First-principles data

monoclinic CdRbClBr2 (space group P21/m, no. 11); r2SCAN+D3(BJ)-ATM; minimum optical phonon frequency ω_min at the Γ point (imaginary modes negative): 40.02 cm^-1; orientationally averaged electronic relative permittivity εr,∞: 3.084; polarization-averaged long-wavelength refractive index: 1.756
rhombohedral TaTe2H (space group R3m, no. 160); PET-OMAD-S+D3(BJ) (machine-learned potential); minimum optical phonon frequency ω_min at the Γ point (imaginary modes negative): 112.5 cm^-1
monoclinic AlIn4Sb3P2 (space group Cm, no. 8), biaxially strained by +0.5% in the (001) plane; PET-OMAD-S (machine-learned potential); minimum optical phonon frequency ω_min at the Γ point (imaginary modes negative): 38.11 cm^-1
Pd2Ag3 (space group R-3m); PET-OMat-S (machine-learned potential); minimum optical phonon frequency ω_min at the Γ point (imaginary modes negative): 45.08 cm^-1
RuPt5 (space group Cmmm); DFT-PBEsol; minimum optical phonon frequency ω_min at the Γ point (imaginary modes negative): 102.0 cm^-1
trigonal GeSi2C3 (space group P3m1, no. 156), in the TiSi2C3 lattice; DFT-PBEsol; minimum optical phonon frequency ω_min at the Γ point (imaginary modes negative): 112.4 cm^-1; orientationally averaged electronic relative permittivity εr,∞: 7.559; polarization-averaged long-wavelength refractive index: 2.749; signed birefringence (nε − nω): 0.075
cubic LaBa2AsO6 (space group Fm-3m, no. 225); DFT (r2SCAN) (remark: doubtful: two programs disagree under PBEsol); minimum optical phonon frequency ω_min at the Γ point (imaginary modes negative): 69.85 cm^-1; directionally averaged lattice thermal conductivity κL at 300 K: 4.517 W m-1 K-1; average lattice thermal conductivity of the isotopically pure crystal at 300 K: 4.527 W m-1 K-1
WTi2MoC4 (space group R3m); DFT-PBEsol; minimum optical phonon frequency ω_min at the Γ point (imaginary modes negative): 80.14 cm^-1